First-principles data

According to r²SCAN+rVV10, Ir4SnBi12 in Im-3 has an interband contribution to ε2 at 3 eV of 20 and an interband contribution to ε2 at 5 eV of 8.5.
According to r2SCAN, MgCuAg in #129 has an interband contribution to ε2 at 0.5 eV of 90, an interband contribution to ε2 at 0.75 eV of 31, an interband contribution to ε2 at 1 eV of 17, an interband contribution to ε2 at 1.25 eV of 9.2, an interband contribution to ε2 at 1.5 eV of 4.6 and an interband contribution to ε2 at 2 eV of 3.5.
At the r²SCAN+rVV10 level, Sb8Se9 in R-3m shows an interband contribution to ε2 at 0.5 eV of 9.3, an interband contribution to ε2 at 0.75 eV of 9.7, an interband contribution to ε2 at 1 eV of 12, an interband contribution to ε2 at 1.25 eV of 16, an interband contribution to ε2 at 1.5 eV of 20 and an interband contribution to ε2 at 2 eV of 31.
At the r2SCAN level, Ti4Rh5Ga in #123 shows an interband contribution to ε2 at 3 eV of 21 and an interband contribution to ε2 at 5 eV of 13.
According to r2SCAN, Ca2PdAuP2 in #187 has an interband contribution to ε2 at 3 eV of 8.3 and an interband contribution to ε2 at 5 eV of 8.2.
At the r2SCAN level, Sr2Pd3Ge2 in C2/m shows an interband contribution to ε2 at 3 eV of 10 and an interband contribution to ε2 at 5 eV of 4.4.
At the r2SCAN level, Ti4ZnAl11 in #99 shows an interband contribution to ε2 at 0.5 eV of 31, an interband contribution to ε2 at 0.75 eV of 33, an interband contribution to ε2 at 1 eV of 32, an interband contribution to ε2 at 1.25 eV of 26, an interband contribution to ε2 at 1.5 eV of 27 and an interband contribution to ε2 at 2 eV of 27.
According to r2SCAN, Sr2NiZn3Ge4 in #115 has an interband contribution to ε2 at 3 eV of 9.9 and an interband contribution to ε2 at 5 eV of 8.6.
At the r2SCAN level, Mg2ZrCu in #99 shows an interband contribution to ε2 at 0.5 eV of 29, an interband contribution to ε2 at 0.75 eV of 32, an interband contribution to ε2 at 1 eV of 24, an interband contribution to ε2 at 1.25 eV of 18, an interband contribution to ε2 at 1.5 eV of 18 and an interband contribution to ε2 at 2 eV of 19.
According to r2SCAN, Pd5GeBi in #123 has an interband contribution to ε2 at 3 eV of 11 and an interband contribution to ε2 at 5 eV of 6.9.
At the r²SCAN+rVV10 level, Ba2RhN in P4/mmm shows an interband contribution to ε2 at 3 eV of 4.1 and an interband contribution to ε2 at 5 eV of 3.0.
According to r2SCAN, YCoSi2 in #63 has an interband contribution to ε2 at 0.5 eV of 41, an interband contribution to ε2 at 0.75 eV of 32, an interband contribution to ε2 at 1 eV of 21, an interband contribution to ε2 at 1.25 eV of 16, an interband contribution to ε2 at 1.5 eV of 14 and an interband contribution to ε2 at 2 eV of 10.